Q: What does r2SCAN give for the (100) surface of orthorhombic BiLiSr (Pnma) (16.2 Å thick)?
A: The CBM depth below vacuum is 3.00 eV.

Q: What does TM give for the (100) surface of tetragonal Al$_2$Au$_2$Y (I4/mmm) (10.2 Å thick)?
A: The workfunction is 4.33 eV.

Q: What does rev-vdW-DF2 give for an Al-on-Sn substitution in trigonal Nb$_2$S$_8$SnZr (P3m1) (1/4 substitution) (remark: doubtful: it includes the strain energy of another functional's geometry)?
A: The substitution energy is -1.26 eV.

Q: What does rigid-ion Morse (force field) give for the (100) surface of orthorhombic BaMg$_2$O$_3$ (Immm) (8.9 Å thick)?
A: The surface energy is 1.32 J/m².

Q: What does optB88-vdW give for a Sb-on-S substitution (site 2 of 4) in hexagonal NbS$_8$TaW$_2$ (P$\bar{6}$m2) (1/24 substitution)?
A: The N(E) within ~0.4 eV of E$_F$ is 0.514 states/eV per atom.

Task: estimate the LDA result for orthorhombic C$_2$Ge$_3$ (Imm2).
Answer: N(E) within ~0.4 eV of E$_F$ 0.070 states/eV per atom

Q: What does r2SCAN give for neutral Se on the Te site in a sheet of Hf$_3$S$_2$SeTe$_3$ (periodic cell with 36 atoms)?
A: The calculated max. energy gap near E$_F$ is 0.384 eV and the calculated energy gap between occupied and unoccupied states is 0.384 eV.

Task: estimate the evGW0@PBEsol result for a P-on-N substitution (site 5 of 8) in monoclinic Al$_4$N$_8$Sc$_3$Y (Cm) (3.12% P doping) (remark: doubtful: the cells may differ in a second way, such as a distortion that only some of them made, so their differences needn't come from the stated change).
Answer: calculated max. energy gap near E$_F$ 2.091 eV and calculated energy gap between occupied and unoccupied states 2.091 eV